[AMSET without the carriers' screening of phonons (r2SCAN's bands fitted to HSE06's, with spin-orbit coupling)] GaLaSe2 [R-3m, #166], temperature: 600, bands: hse06, carriers: holes, doping: 19: Seebeck coefficient with 10¹⁹ holes per cm³ at 600 K by AMSET = 229 μV/K, peak power factor with holes at 600 K by AMSET = 2.2 μW/(cm K²), peak power factor with holes at 600 K by AMSET along the best axis = 2.3 μW/(cm K²), ratio of the best axis's peak power factor with holes at 600 K by AMSET to the worst axis's at that doping = 1.1, peak figure of merit with holes at 600 K for an assumed lattice = 0.11
[AMSET without the carriers' screening of phonons (r2SCAN's bands fitted to HSE06's, with spin-orbit coupling)] Pb3CaTe4 [R-3m, #166], temperature: 600, bands: hse06, carriers: holes, doping: 19: Seebeck coefficient with 10¹⁹ holes per cm³ at 600 K by AMSET = 170 μV/K, peak power factor with holes at 600 K by AMSET = 2.6 μW/(cm K²), peak power factor with holes at 600 K by AMSET along the best axis = 5.4 μW/(cm K²), ratio of the best axis's peak power factor with holes at 600 K by AMSET to the worst axis's at that doping = 1.0, peak figure of merit with holes at 600 K for an assumed lattice = 0.15
[AMSET (r2SCAN's bands fitted to HSE06's, with spin-orbit coupling)] BaSiP2 [C2/c], temperature: 600, bands: hse06, carriers: holes, doping: 19: Seebeck coefficient with 10¹⁹ holes per cm³ at 600 K by AMSET = 566 μV/K, peak power factor with holes at 600 K by AMSET = 38.4 μW/(cm K²), peak power factor with holes at 600 K by AMSET along the best axis = 51.6 μW/(cm K²), ratio of the best axis's peak power factor with holes at 600 K by AMSET to the worst axis's at that doping = 3.5, peak figure of merit with holes at 600 K for an assumed lattice = 1.14